Computed values

## Cd1 Se3 Zn2 [Cc, no. 9], (010) surface plane, 6.1 Å film
DFT-LDA results
electron affinity (EA): 4.28 eV

## Cu2 P1 S6 Sb1 [Cm, no. 8]
hybrid DFT (HSE06) results
P–neighbour distance averaged over the 4 closest atoms: 2.057 angstrom
Sb–neighbour distance averaged over the 4 closest atoms: 2.363 angstrom

## TiS (titanium monosulfide) [I41md, no. 109]
GFN1-xTB (tight binding) results
calculated E_LUMO − E_HOMO: 0.040 eV

## stannite Cu2HgGeS4 [I-42m]
DFT-LDA results
calculated E_LUMO − E_HOMO: 0.123 eV

## B1 Ga2 Ru2 Y1 [P4/mmm, no. 123], Co_Ru defect, 1 in 8
DFT (PBEsol) results
density of states within about 0.4 eV of the Fermi energy: 0.398 states/eV per atom

## Ga1 Ge1 Pt1 [F-43m, no. 216], (110) surface plane, 8.4 Å film
DFT-LDA results
calculated bandgap: 0.00 eV

## Cd3 Mg2 S3 Se2 [Imm2, no. 44], (100) surface plane, 8.3 Å film
HISS results
calculated direct band gap: 3.172 eV

## Ta2MoIr3 [Pmc21]
MACE-MPA-0 (machine-learned potential) results
atomic volume: 15.7 Å^3/atom

## Cu1 Mn5 S8 [I-4m2, no. 119], Cd_Mn defect (4-fold site), 1 in 10
HISS results
total spin moment ms of the cell: 25 Bohr magnetons
maximum atom-resolved spin moment: 4.096 Bohr magnetons

## Hf1 Mo2 N4 Nb1 [P3m1, no. 156], neutral Nb_Hf defect, 32-atom cell
HSE03 results
density of states within about 0.4 eV of the Fermi energy: 0.407 states/eV per atom

## In4 Pd1 [P4/nbm, no. 125]
DFT (PBEsol) results
remark: without LO-TO splitting
highest Γ-point phonon frequency: 162 1/cm

## 2H-NbSe2 [P63/mmc], Sb substituting for Se, 1 in 36
r2SCAN+D3(BJ) results
lattice parameter a: 3.462 angstrom
c lattice constant: 12.88 angstrom
average distance from the impurity site to the 3 nearest atoms: 2.832 angstrom
change in average atomic volume: -0.258 %